DFT results

We ran r2SCAN on Pd6CuTe [C2/m, monoclinic] and found that its g(EF) is 0.42 per eV per atom.